Computed values

Sr2Pd4Sn3As (P-4m2, tetragonal) by r2SCAN meta-GGA → electronic DOS in a window of about ±0.4 eV centered on the Fermi energy 0.480 states/eV per atom
Pd2AsTe (010) (P21/c, monoclinic), 16.1 Å thick film by HSE06 hybrid DFT → electronic DOS in a window of about ±0.2 eV centered on the Fermi energy 0.377 states/eV per atom
Cu2CdGeSe2Te2 (C2), Ga substituting for Ge, 1 in 4 by r2SCAN+rVV10 → energy of substitution -0.83 eV
Co3Ge2 (R-3m, rhombohedral) by LDA+SOC → net magnetization 0.10 Bohr magnetons per atom
Ta3NbCo12 (P-6m2, hexagonal), V_Ta^0 defect (site 2 of 2), 48-atom supercell by r2SCAN meta-GGA → electronic DOS in a window of about ±0.4 eV centered on the Fermi energy 0.792 states/eV per atom, spin polarization ratio near the Fermi energy -60.03 %, M_tot per cell 27.2 Bohr magnetons, maximum atom-resolved spin moment 1.325 Bohr magnetons
Nb2WTiO8 (010) (Cmmm, orthorhombic), 3.4 Å thick film by r2SCAN+rVV10 → specific surface energy 1.41 J/m2
CuCo2As2O8 (P-1, triclinic), P_As defect, 1 of 8 replaced by r2SCAN meta-GGA → energy of substitution -3.80 eV
Rb2NaMnF6, (100) film, roughly 12 Å in thickness, outermost F sites occupied by Cl by HSE12 → theoretical bandgap energy 2.60 eV
CoCu8 (I4/mmm), (001) surface, 7.1 Å film by HSE12s → net magnetization 0.22 Bohr magnetons per atom
Ca2PtP (010) (Amm2, orthorhombic), 4.3 Å thick film by r2SCAN meta-GGA → work function 2.10 eV
Ti5O2, (001) film, roughly 8 Å in thickness, outermost Ti sites occupied by V by HSE06 hybrid DFT → work function 3.20 eV
Mg7PdC4 (Amm2, orthorhombic), middle pair by r2SCAN meta-GGA → pair interaction energy (negative = attractive) -0.729 eV
NbW2Mo3 (Cmmm), (100) surface, 9.0 Å film by r2SCAN meta-GGA → work function 4.65 eV
CuBSTe (I212121, orthorhombic) by HSE06 hybrid DFT → shear modulus (VRH average) 44.60 GPa, VRH Young's modulus 113.3 GPa, Poisson's ratio (Voigt–Reuss–Hill average) 0.270, longitudinal acoustic velocity (polycrystalline average) 5.079 km s⁻¹, transverse wave speed c_T in a polycrystalline solid 2.851 km s⁻¹, θ_D from elastic constants 362.4 K
WMoO6 (Pm, monoclinic), sheet, 1L by r2SCAN+rVV10 (remark: doubtful) → VBM depth below vacuum 8.54 eV
In4Ga4SSe7 (Cm, monoclinic), Fe_Ga defect (site 1 of 4), 1 of 8 replaced by MACE-MPA-0+D3(BJ) (machine-learned potential) → energy of substitution 1.78 eV